Q: What does r2SCAN give for trigonal Cs2BaGe4 in P3m1?
A: The magnetic moment is 0.0 μ_B/atom.

Q: What does r2SCAN give for monoclinic TaMoC in P21/c?
A: The cell volume per atom is 13 Å³ per atom.

Q: What does r2SCAN give for monoclinic Na2S2O7 in C2?
A: The E_form is -1.7 eV per atom.
Experiment gives Na2S2O7 (P-1) a formation enthalpy of -1.8138 eV/atom (298 K).

Q: What does r2SCAN give for hexagonal Sc3Hf6Os3PtSi in P63/mmc?
A: The calculated energy gap is 0.0 eV.

Task: estimate the PBE result for CaLaScO4 in C2/m.
Answer: cell volume per atom 14 Å³ per atom

Task: estimate the r2SCAN+U+rVV10 result for rhombohedral NiFeO2(OH) in R3m.
Answer: calculated minimum direct band gap 1.97 eV

Task: estimate the HSE06 result for tetragonal CsLuTe2 in I4/mcm.
Answer: calculated minimum direct band gap 2.64 eV

Task: estimate the r2SCAN result for monoclinic CaLu3HfN5 in Cm.
Answer: bulk modulus 179 GPa